Computed values

Formula	Space group	Functional	Average volume per atom [A^3/atom]
trigonal Ga6Se5S	No. 156	LDA	23